{"compound": "the reaction cyclo[C(CH2CH3)(SiH3)CHCHCHCH]* → cyclo[C(CH2CH3)(SiH2)CHCHCHCH]* + H* on Si-terminated IrSi(011) (axes b < a < c)", "method": "rev-vdW-DF2", "remark": "not checked against measurements", "ΔE_rxn (species adsorbed separately) [eV]": -1.47}
{"compound": "amorphous SiO2 with 4.1 OH per nm², carrying the product of O-H* + Mo(PhEt)2 → O-Mo(PhEt)(PhEt·H)*", "system": "reaction Mo(PhEt)(PhEt·H)* + H2 → Mo(PhEt·H)(H2)* + PhEt (with the co-reactant's H-H bond parted), surface cell area 1.45 nm²", "method": "rev-vdW-DF2//r²SCAN+rVV10", "remark": "not checked against measurements; one patch of a glass that a learned potential made; the precursor's own reaction is doubtful; the slab has a lower form", "ΔE_r for non-interacting reactants going to non-interacting products, with the surface annealed [eV]": 1.34}
{"compound": "splitting of chemisorbed Al(C2H5)2I into adsorbed Al(C2H5)2 and an iodine adatom on Al-terminated Al3Ti(110)", "method": "rev-vdW-DF2", "remark": "this method puts whole depositions too far uphill", "ΔE_rxn (species adsorbed separately) [eV]": -0.13}
{"compound": "amorphous Si3N4, surface groups: 4.3 NH2/nm² + 4.3 NH/nm²", "system": "reaction NH2* + benzotriazole → C6H4N3* + NH3, surface cell area 1.16 nm²", "method": "r²SCAN+rVV10", "remark": "not checked against measurements; its edge-sharing tetrahedra may be unusually reactive; one patch of a glass that a learned potential made; the slab has a lower form", "reaction energy from the separated reactants to the adsorbed products [eV]": -0.74, "energy of the separated products relative to the separated reactants [eV]": -0.21, "ΔE_des (gaseous product) [eV]": 0.53}
{"compound": "Cu2O(100) with bridging OH at an areal density of 5.6/nm², standing in for copper's native oxide", "system": "reaction O-H* + RuCp2 → O-Ru(C5H5)* + CpH (RuCp2 = bis(cyclopentadienyl)ruthenium), surface cell area 1.43 nm²", "method": "optB88-vdW//r²SCAN+rVV10", "remark": "not checked against measurements", "reaction energy from the separated reactants to the adsorbed products [eV]": 0.44, "energy of the separated products relative to the separated reactants [eV]": 1.21, "ΔE_des (gaseous product) [eV]": 0.76}
{"compound": "SiHF3(ads) → SiHF2(ads) + F(ads) on the Ir(111) surface", "method": "RPBE//rev-vdW-DF2", "remark": "not checked against measurements", "ΔE_rxn (species adsorbed separately) [eV]": 0.90}
{"compound": "splitting of chemisorbed MoO2Cl into adsorbed MoO2 and a chlorine adatom on Si-terminated Mo3Si(110)", "method": "r²SCAN+rVV10//rev-vdW-DF2", "remark": "this method puts whole depositions too far uphill", "ΔE_rxn (species adsorbed separately) [eV]": 0.00}
{"compound": "HCN* ⟶ CH* + N* at the Si-terminated (011) facet of RhSi (MnP structure type, lattice constants b < a < c)", "method": "r²SCAN+rVV10//rev-vdW-DF2", "remark": "not checked against measurements", "ΔE_rxn (species adsorbed separately) [eV]": 1.37}
{"compound": "the reaction SiCl2* → SiCl* + Cl* on Mo(110) precovered with 14.3 Si per nm²", "system": "1.12 nm² cell", "method": "rev-vdW-DF2", "remark": "not checked against measurements; the surface itself rearranges; the layer rearranges into a higher form than its reference, and a lower one may exist", "ΔE_rxn (species adsorbed separately) [eV]": -0.17}
{"compound": "bare copper(111)", "system": "reaction AlMe2(OiPr) → AlMe2* + OiPr* (AlMe2(OiPr) = isopropoxodimethylaluminium), surface cell area 0.88 nm²", "method": "RPBE//r²SCAN+rVV10", "remark": "not checked against measurements", "reaction energy from the separated reactants to the adsorbed products [eV]": 1.12}
{"compound": "hydroxylated ZrO2(-111) in the monoclinic phase, with 4.5 bridging OH/nm²", "system": "reaction O-H* + MoO2Cl2 → O-MoO2Cl* + HCl at a full inhibitor layer of bis(dimethylamino)dimethylsilane (bound by SiMe2(NMe2)2 + H* → SiC4H12N* + C2H7N; 2.3 per nm²), less one molecule per cell,, surface cell area 1.33 nm²", "method": "optB88-vdW//r²SCAN+rVV10", "remark": "not checked against measurements", "reaction energy from the separated reactants to the adsorbed products [eV]": -2.35, "energy of the separated products relative to the separated reactants [eV]": -1.92}
{"compound": "the reaction CNH2* → NH2* + C* on Ni/Si-terminated NiSi(010) (axes b < a < c)", "method": "r²SCAN+rVV10//rev-vdW-DF2", "remark": "not checked against measurements", "ΔE_rxn (species adsorbed separately) [eV]": -0.45}
{"compound": "SiBr2CH3(ads) → CH3(ads) + SiBr2(ads) on C54-phase TiSi2(111) with Si termination", "method": "r²SCAN+rVV10//rev-vdW-DF2", "remark": "not checked against measurements", "ΔE_rxn (species adsorbed separately) [eV]": 0.30}
{"compound": "CHCCCH2CHCO(ads) → CHCCCH2CHC(ads) + O(ads) on the Rh(211) surface", "method": "r²SCAN+rVV10//rev-vdW-DF2", "remark": "not checked against measurements; the slab's lower magnetic state isn't used", "ΔE_rxn (species adsorbed separately) [eV]": -0.48}
{"compound": "the reaction Ru(EtCp)* + O* → Ru(cyclo[C(CH2CH2)CHCHCHCH])* + OH* on Ru(10-11)", "method": "r²SCAN+rVV10//rev-vdW-DF2", "remark": "this method puts whole depositions too far uphill", "ΔE_rxn (species adsorbed separately) [eV]": 0.25}
{"compound": "reaction TaH3(Cp)* → TaH2(Cp)* + H* on N-terminated ε-TaN(10-11)", "method": "RPBE//rev-vdW-DF2", "remark": "this method puts whole depositions too far uphill", "ΔE_rxn (species adsorbed separately) [eV]": -0.54}
{"compound": "bare TiN(100)", "system": "reaction Mo(C6H6)2 → C12H11Mo* + H* (by C-H scission, on the surface's metal atoms) at a full inhibitor layer of aniline (bound by aniline → C6H6N* + ½ H2; 4.5 per nm²), 1.78 nm² cell", "method": "rev-vdW-DF2//r²SCAN+rVV10", "remark": "not checked against measurements; a spectator ligand has slipped on or left its metal; a structure isn't fully relaxed; other bonds change too", "reaction energy from the separated reactants to the adsorbed products [eV]": 3.70}
{"compound": "otherwise hydrogen-terminated Si(001) 2x1 surface", "system": "reaction SiH2CH3* + H* → SiH2* + CH4(g) (elimination from an adsorbed fragment; the group's CH3 leaves with the other site's H) at neighbouring atoms of two dimers in one row (Si-SiH2CH3 and Si-H), 2.36 nm² supercell", "method": "ωB97M-V//r²SCAN+rVV10", "remark": "not checked against measurements; the path's product lies well above the lowest", "ΔE_rxn (separated products) [eV]": 2.74, "pre-desorption reaction energy (to adsorbed products) [eV]": 2.57, "desorption energy of the volatile product [eV]": 0.17}
{"compound": "amorphous InGaZnO4 surface with an OH density of 6.9 nm⁻²", "system": "reaction O-H* + WF6 → O-WF5* + HF (first ligand exchange), 1.16 nm² supercell", "method": "RPBE//r²SCAN+rVV10", "remark": "not checked against measurements; one patch of a glass that a learned potential made", "E(separated products, best site found) − E(separated reactants) [eV]": 0.53}
{"compound": "the reaction H2* + I* → HI* + H* on Si-terminated tetragonal MoSi2(112)", "method": "RPBE//rev-vdW-DF2", "remark": "not checked against measurements", "ΔE_rxn (species adsorbed separately) [eV]": 0.86}
{"compound": "bare wurtzite ZnO(10-10)", "system": "etch step *OH + *OH → *O + H2O(g) (H2O forming from OH and a neighbouring OH; once the site has reacted with 2 HCl), 1.34 nm² cell", "method": "RPBE//r²SCAN+rVV10", "remark": "not checked against measurements; other bonds change too; the initial surface may have a lower form", "reaction energy to separated products at the most favourable site found [eV]": 1.49}
{"compound": "amorphous Al2O3 surface with an OH density of 7.2 nm⁻²", "system": "reaction O-H* + MoCl5 → O-MoCl4* + HCl at a full inhibitor layer of butyltrihydroxysilane (bound by Si(nBu)(OH)3 + OH* → SiC4H11O3* + H2O; 3.6 per nm²), less one molecule per cell,, surface cell area 1.11 nm²", "method": "r²SCAN+rVV10", "remark": "not checked against measurements; a product has no bond to the surface, and might desorb; one patch of a glass that a learned potential made; the reference layer relaxed to a lower form; the slab has a lower form", "reaction energy from the separated reactants to the adsorbed products [eV]": -1.50}
{"compound": "cleavage of the acetylacetonate ligand from adsorbed Al(C2H5)2(acac) on Al/Rh-terminated RhAl(110) (both fragments remaining adsorbed)", "system": "acac: acetylacetonate", "method": "optB88-vdW//rev-vdW-DF2", "remark": "this method puts whole depositions too far uphill", "ΔE_rxn (species adsorbed separately) [eV]": 0.86}
{"compound": "dissociation of adsorbed CoH(PF2) into adsorbed Co(PF2) and H on the Al/Co-terminated CoAl(110) surface", "method": "r²SCAN+rVV10//rev-vdW-DF2", "remark": "this method puts whole depositions too far uphill; the energy of spin polarization is rev-vdW-DF2's; the slab's lower magnetic state isn't used", "ΔE_rxn (species adsorbed separately) [eV]": -0.11}
{"compound": "bare W(110)", "system": "reaction HfCp(NMe2)3 → C11H22HfN3* + H* (by C-H scission; HfCp(NMe2)3 = (cyclopentadienyl)tris(dimethylamido)hafnium) at a full inhibitor layer of CF3COOH (bound by CF3COOH → C2OF3* + O* + ½ H2; 3.4 per nm²), 1.48 nm² cell", "method": "rev-vdW-DF2//r²SCAN+rVV10", "remark": "not checked against measurements; a product has no bond to the surface, and might desorb", "reaction energy from the separated reactants to the adsorbed products [eV]": -1.73}
{"compound": "the reaction C2H4* → 2 CH2* on Si-terminated tetragonal WSi2(112)", "method": "RPBE//rev-vdW-DF2", "remark": "not checked against measurements; the surface itself rearranges", "ΔE_rxn (species adsorbed separately) [eV]": 0.21}
{"compound": "the reaction CHCHCHC(C)CH* → CHCHCH* + CHCC* on Ni-terminated δ-Ni2Si(100) (axes b < a < c)", "method": "optB88-vdW//rev-vdW-DF2", "remark": "not checked against measurements", "ΔE_rxn (species adsorbed separately) [eV]": 0.52}
{"compound": "splitting of chemisorbed CH2 into adsorbed CH and a hydrogen adatom on Si-terminated TaSi2(10-12)", "method": "optB88-vdW//rev-vdW-DF2", "remark": "not checked against measurements; the surface itself rearranges", "ΔE_rxn (species adsorbed separately) [eV]": -0.14}
{"compound": "formation of MoI3* and NH2* from Mo(NH2)I3* on the Mo/N-terminated (001) facet of β-phase Mo2N", "method": "RPBE//rev-vdW-DF2", "remark": "this method puts whole depositions too far uphill; the program warned about an electronic state; close to its periodic image, so may depend on the cell's size", "ΔE_rxn (species adsorbed separately) [eV]": 0.76}
{"compound": "amorphous HfO2 surface with an OH density of 6.7 nm⁻²", "system": "reaction [C4H9S]* + MoCl5 → Cl* + [C4H9S]MoCl4 at a full inhibitor layer of butanethiol (bound by BuSH + OH* → C4H9S* + H2O; 3.3 per nm²), surface cell area 1.19 nm²", "method": "optB88-vdW//r²SCAN+rVV10", "remark": "not checked against measurements; one patch of a glass that a learned potential made; the separated products may be too high", "energy of the separated products relative to the separated reactants [eV]": -0.60}
{"compound": "PtI2* ⟶ PtI* + I* at the Si-terminated (011) facet of PtSi (lattice constants b < a < c)", "method": "optB88-vdW//rev-vdW-DF2", "remark": "this method puts whole depositions too far uphill", "ΔE_rxn (species adsorbed separately) [eV]": -0.05}
{"compound": "surface reaction Al(N(CH3)2)2(Me-amd)(ads) → Al(N(CH3)2)(Me-amd)(ads) + N(CH3)2(ads) on Al/Ni-terminated NiAl(110)", "system": "Me-amd: N,N'-dimethylacetamidinate", "method": "r²SCAN+rVV10//rev-vdW-DF2", "remark": "this method puts whole depositions too far uphill", "ΔE_rxn (species adsorbed separately) [eV]": -0.02}